With DD-PBE0 on HSE06 geometries, we obtain for Os_Hf in monoclinic HfO2 in P2_1/c (charge 0, spin 1, about C1 symmetry, nucleus: O with 3 Hf at 2.07 to 2.13 Å, 2.71 Å from the atom with the most spin) an isotropic ¹⁷O hyperfine constant A_iso of -12.6 MHz, an anisotropic part b of the ¹⁷O hyperfine interaction (A∥ = a_iso + 2b) of -3.67 MHz, a C_Q(¹⁷O) of 1.48 MHz and an integrated spin magnetization in the atom's Voronoi volume of 0.049 electrons.

Calculations on a C_Al-La_Al pair in corundum (Al2O3) (charge 0, spin 1/2, about C1 symmetry, nucleus: O with 1 C at 1.42 Å and 3 Al at 1.90 to 2.11 Å, 1.42 Å from the atom with the most spin) with HSE06 yield an isotropic ¹⁷O hyperfine constant A_iso of -36.8 MHz, an anisotropic part b of the ¹⁷O hyperfine interaction (A∥ = a_iso + 2b) of -10.7 MHz, a C_Q(¹⁷O) of -7.58 MHz, an asymmetry of the EFG tensor of 0.23, an integrated spin magnetization in the atom's Voronoi volume of 0.054 electrons and a s-orbital spin population in the atom's PAW sphere of 0.004 electrons.